According to r2SCAN+rVV10, antipolar orthorhombic Pbca ZrO2 with a calcium cation fraction of 3.12% and a compensating oxygen-vacancy concentration of 1.56% of O sites (clamped to the polar phase's (001) plane at +1% biaxial strain, in its own lowest orientation, one quasi-random Zr31CaO63 cell) (remark: not checked against measurements) has a pseudocubic lattice parameter, shortest axis of 5.006 Å, a middle pseudocubic lattice parameter of 5.115 Å and a longest edge of the pseudocubic cell of 5.326 Å.
According to ωB97M-V//ωB97X-D3(BJ), the gas-phase dissociation TiF2(OH)2⁻ → TiF2(OH)⁻ + OH (remark: not checked against measurements) has an energy of dissociation at 0 K of 4.74 eV.
At the r²SCAN level, an In atom (neighbours O at 2.12, 2.15, 2.23, 2.23, 2.24 and 2.33 Å; nearest metal Zn at 2.89 Å; 4.93 Å from the defect) at an O vacancy (charge +1; the missing O was bonded to 1 In, 1 Ga and 1 Zn; nearest metals Ga at 1.6 Å, In at 2.3 Å, Zn at 2.6 Å, Ga at 3.4 Å and Zn at 3.5 Å) in amorphous In-Ga-Zn oxide (In:Ga:Zn = 2:1:1) (remark: not checked against measurements; a learned potential made the glass; this method's Ga and In couplings were 30 to 70% too small in two measured radicals; the isotropic part lacks core polarization; this form is never the stable one in HSE06) shows a ¹¹⁵In hyperfine tensor average (Axx + Ayy + Azz)/3 of 64.9 MHz, a smallest-magnitude principal value of the ¹¹⁵In hyperfine tensor of 62.8 MHz, a principal hyperfine parameter Aii of ¹¹⁵In (second largest in magnitude) of 63.2 MHz and an A_max(¹¹⁵In) (hyperfine principal value of largest magnitude) of 68.8 MHz.
According to rev-vdW-DF2, isolated Ca atom on a suspended pristine 1H-TaS2 monolayer (remark: not checked against measurements) has a trans-sheet penetration energy barrier measured from the as-landed position of 5.25 eV.
At the transition-state theory on optB88-vdW//r2SCAN+rVV10 level, the reaction O-H* + Hf(NEtMe)4 → O-Hf(NEtMe)3* + HNEtMe (Hf(NEtMe)4 = tetrakis(ethylmethylamido)hafnium) at a full inhibitor layer of aniline (bound by aniline + OH* → C6H6N* + H2O; 4.2 per nm²) on non-crystalline HfO2 with 6.7 surface OH groups per square nanometer (1.19 nm² cell, gas at 10 Pa) (remark: not checked against measurements; a surface atom is drawn up, over an unknown barrier; an unconfirmed saddle; crowded by its periodic images; one patch of a glass that a learned potential made; with estimated vibrations) shows a log10 of the net rate per site in s⁻¹ at 150 °C, ignoring competing reactions of -19.0, a log10 of the net rate per site in s⁻¹ at 250 °C, ignoring competing reactions of -16.7 and a log10 of the net rate per site in s⁻¹ at 350 °C, ignoring competing reactions of -15.2.
According to r2SCAN+rVV10, NF3 on a free-standing graphene monolayer (coverage 0.77 per nm², intact) has a total Bader charge summed over the adsorbate atoms, net of nuclear charge of -0.01 e and an adsorption-induced work function change of -0.07 eV.
At the rev-vdW-DF2 level, an ordered monolayer of the phosphonic acid C4H11O3P (R-PO(OH)2 → RPO3H* + H*, R = butyl, H* on a surface anion) on bare (001)-oriented monoclinic WO3 surface (3.69 molecules per nm², 2 per cell) (remark: not checked against measurements; protons moved, so the layer isn't quite the equation's product) shows an energy of reaction per attached molecule starting from the unfunctionalised substrate and the gas (negative if downhill) of -2.18 eV and an energy change per unit area on reaction of the gas with the uncoated surface (negative if energy is released) of -8.1 eV/nm².
According to RPBE on r2SCAN+rVV10 geometries, one Na atom on free-standing monolayer 1H-MoSe2 with one Mo vacancy (remark: not checked against measurements; leaving the opening costs more) has a trans-sheet penetration energy barrier measured from the as-landed position of 0.98 eV and an energy barrier for passing through the monolayer from its lowest-energy site of 0.96 eV.
According to HSE06, interstitial N next to interstitial N in 4H-SiC (space group P63mc) (4H polytype, charge -1, spin 1/2, about C1 symmetry, nucleus: Si with 4 C at 1.85 to 1.90 Å, 2.52 Å from the atom with the most spin) (remark: this charge is never the stable one) has a local spin population from Voronoi analysis of 0.056 electrons, a spin-up minus spin-down s occupation in the atom's PAW sphere of 0.014 electrons, a spin-up minus spin-down p occupation in the atom's PAW sphere of 0.034 electrons and a d-projected spin magnetization within the atom's PAW sphere of 0.003 electrons.
At the one-shot HSE06 on r2SCAN+rVV10 orbitals and geometries level, an unsupported 5-cation-layer (111) slab cleaved from ferroelectric o-Hf0.5Zr0.5O2 (Pca21) (polar axis c, Hf and Zr in alternate planes, at -3% biaxial strain, with 1 × (OH⁻ added on the positive face and H⁺ added on the negative face) per 43 Å² cell) (remark: not checked against measurements) shows a surface formation energy (mean of both faces, relative to the equally strained crystal and free H2O at 0 K) of 0.74 J/m^2, an energy relative to the bulk monoclinic (P21/c) phase without strain and free H2O at 0 K of 345.5 meV per cation and a bulk energy change from the unstrained monoclinic (P21/c) phase to the parent crystal at the slab's strain of 147.9 meV per cation.
At the r2SCAN ΔSCF on r2SCAN+rVV10 geometries level, an N atom (bonded to 2 C and Si, and to Ti of the surface) of intact adsorbed SiMe3(NMe2) on bare TiN(100) (coverage 0.86 per nm²) (remark: its lab check passed, but had no case like this) shows an initial-state part of BE(N 1s) − BE(substrate N 1s) of 1.66 eV.
According to PBE0-D3(BJ)//ωB97X-D3(BJ), the gas-phase dissociative ionization e⁻ + ZnH(NiPr2) → ZnH⁺ + NiPr2 + 2 e⁻ (remark: not checked against measurements) has an Eth (thermochemical, 0 K) of 10.87 eV.